DFT results

compound & symmetry & case & theory & remark & phonon thermal conductivity at 300 K with mean free paths limited to 20 nm by boundary scattering [W/(m·K)] & phonon thermal conductivity at 300 K with mean free paths limited to 100 nm by boundary scattering [W/(m·K)] & phonon thermal conductivity at 300 K with mean free paths limited to 1000 nm by boundary scattering [W/(m·K)] \\
\hline
4H-SiC & P63mc & Ta on C's site, 4H polytype, quasi-cubic (k) C site, charge +3, Ta relaxed off the site, like an interstitial beside a vacancy, no free-carrier scattering, 1e20 defects/cm³, averaged over directions & HSE06 (partly with r²SCAN force constants) + T-matrix and Boltzmann transport & the same calculation in r2SCAN missed its lab check on dopants that give free carriers; the defect's scattering is probably a little low; from a small supercell, whose images affect the defect strongly & 19.4 & 32.3 & 45.2 \\